First-principles data

Crystal & Symmetry & Method & Remark & Result & expt. \\
\hline
HgF$_4$ & P2$_1$/c & optB86b-vdW & - & calculated electronic band gap 1.42 eV & - \\
SrAgBi & P63/mmc & DFT (r2SCAN) & - & ρ$_{calc}$ 7.40 g/cm^3; energy of cohesion 3.04 eV/atom; DOS(E$_F$) 0.01 per eV per atom & - \\
monoclinic barium niobium fluoride BaNbF7 & P21/m & DFT (r2SCAN) & - & ρ$_{calc}$ 4.61 g/cm^3; energy of cohesion 5.37 eV/atom & - \\
Ge$_2$As$_2$Se$_5$ & P-3m1 & hybrid DFT (HSE06) & - & calculated electronic band gap 0.74 eV & - \\
MnCrI$_4$ & P-1 & r²SCAN+U & - & ρ$_{calc}$ 4.73 g/cm^3; energy relative to the most stable decomposition products 9 meV per atom & - \\
Gd$_2$MnFeO$_6$ & P2$_1$/c & r²SCAN+U+rVV10 & - & ΔH$_f$ -2.90 eV/atom & - \\
tetragonal Ba2FeMoO6 (barium ferromolybdate) & #139 & r²SCAN+U & - & ρ$_{calc}$ 6.42 g/cm^3; energy relative to the most stable decomposition products -6 meV per atom & - \\
orthorhombic SnFeO2F2 & Cmmm & r²SCAN+U & - & ΔH$_f$ -2.21 eV/atom & - \\
RbTl$_3$Br$_4$ & P3m1 & DFT (r2SCAN) & - & ΔH$_f$ -1.19 eV/atom & - \\
NbC & P6$_3$/mmc & DFT (r2SCAN) & - & bulk modulus B 303 GPa & NbC (Fm-3m): bulk modulus = 307 GPa (initial value from lattice parameter compression, shock-based marker pressure scale, high-pressure X-ray diffraction) \\
CdHfO$_3$ & Pnc2 & DFT (PBE) & - & atomic volume 13.1 Å^3/atom & - \\
Ca5Hg3 & I4/mcm & DFT (PBE) & - & ΔH$_f$ -0.45 eV/atom & formation enthalpy = -360 kJ/mol (298 K, Knudsen effusion mass spectrometry) \\
BeWN2 & P63mc & DFT (r2SCAN) & - & ΔH$_f$ -0.91 eV/atom & - \\
TlAuF4 & P4/mbm & HSE06 under pressure (with r²SCAN's cells and pressures) & - & HSE06 hydrostatic gap deformation potential ∂E$_g$/∂ln V 5.82 eV; dE_g/d ln V of the lowest direct gap (HSE06) 6.28 eV & - \\
LBO (LiB$_3$O$_5$) & Pna2$_1$ & hybrid DFT (HSE06) & - & calculated electronic band gap 8.32 eV & band gap = 7.78 eV (298 K, direct) \\
TiV$_2$Cl$_6$ & C2/c & r²SCAN+rVV10 & - & net spin moment 0.00 μB per atom & - \\
KMoF$_4$ & Fdd2 & DFT (r2SCAN) & - & largest atom-resolved magnetic moment 1.56 Bohr magnetons; saturation magnetization 0.00 T; ferromagnetic stabilization energy relative to the lowest competing magnetic order -26 meV per magnetic atom & - \\
C$_8$H$_8$S$_3$ & P1 & r²SCAN+D4 & - & ΔH$_f$ 0.02 eV/atom & - \\
YFeNi4 & P-6m2 & DFT (r2SCAN) & - & ΔH$_f$ -0.23 eV/atom & - \\
LaHf$_2$TaN$_5$ & Cmcm & DFT (PBE) & - & shear modulus μ 126.8 GPa; modulus of elasticity 318 GPa & - \\
Tl$_2$RaTe$_4$ & P4/nbm & DFT (r2SCAN) & - & atomic volume 40.9 Å^3/atom & - \\
VO & C2/m & r²SCAN+U & - & ρ$_{calc}$ 5.55 g/cm^3; energy relative to the most stable decomposition products 25 meV per atom & VO (Fm-3m): density = 5.5 g/cm³ \\
K2MnBi2 & Ibam & DFT (r2SCAN) & - & largest atom-resolved magnetic moment 4.02 Bohr magnetons; saturation magnetization 0.18 T; magnitude of the spin polarisation P at the Fermi energy 100 %; ferromagnetic stabilization energy relative to the lowest competing magnetic order 12 meV per magnetic atom & - \\
KYCu2O4 & P4/mmm & DFT (r2SCAN) & - & largest atom-resolved magnetic moment 0.47 Bohr magnetons; saturation magnetization 0.00 T; ferromagnetic stabilization energy relative to the lowest competing magnetic order -40 meV per magnetic atom & - \\
T2-MgAl2C2 & P-3m1 & hybrid DFT (HSE06) & - & calculated electronic band gap 2.49 eV & - \\
TmNi4In2 & I4/mmm & DFT (r2SCAN) & 4f moments left out & net spin moment 0.00 μB per atom & - \\
IrPbBi$_3$Br$_2$ & C2/m & DFT (PBE) & - & net spin moment 0.00 μB per atom & - \\
ordered Cs$_{0.5}$Rb$_{0.5}$BiO$_2$ & C2 & hybrid DFT (HSE06) & - & calculated minimum direct band gap 3.26 eV & - \\
Cs$_3$Al$_2$F$_9$ & R-3m & DFT (r2SCAN) & - & net spin moment 0.00 μB per atom & - \\
CaMgN2 & P63/mmc & hybrid DFT (HSE06) & - & calculated electronic band gap 1.37 eV & - \\
Ba$_3$Dy$_4$O$_9$ & R-3c & hybrid DFT (HSE06) & 4f levels left out & calculated minimum direct band gap 5.29 eV & - \\
Eu$_2$Ni$_3$Si$_5$ & Ibam & DFT (PBE) & - & bulk modulus B 113 GPa & - \\